r2SCAN on HSE06 geometries gives the F_O–Si_Hf center in polar orthorhombic hafnium(IV) oxide (space group Pca2₁, orthorhombic) (charge 0, spin 1/2, on the O site with 3 Hf at a mean 2.10 Å, about C1 symmetry, nucleus: O with 1 Si at 1.70 Å and 2 Hf at 2.10 to 2.23 Å, 1.7 Å from the atom with the most spin) (remark: this charge is never the stable one; the electron may be partly the host's own; in a test radical the isotropic part was over 25% off the all-electron value) an a_iso(¹⁷O) of -41.6 MHz and a ¹⁷O dipolar hyperfine coupling T (A∥ = a_iso + 2T) of -6.02 MHz.